Calculated properties

Compound & Symmetry & System & Theory & Computed band gap [eV] \\
\hline
Cs3O4F & I4/mmm & fixed Rb3O4F cell & HSE06 hybrid DFT & 0.00 \\
YInSc2Ga2N6 & Cm & - & RS-DDH & 2.67 \\